DFT results

formula, space group, functional, result
RhMgBa2O6, "Fm-3m, No. 225", r²SCAN, electron density of states mass 1.0 m_e; effective density of conduction states at 300 K 2.5e+19 per cm³; distance to the next conduction band of its spin 0.47 eV; hole mass 2.2 m_e; hole density of states mass 3.9 m_e; effective density of valence states at 300 K 1.9e+20 per cm³
KRb2SbCl6, "P21/c, No. 14", r²SCAN+rVV10, formation energy -1.84 eV per atom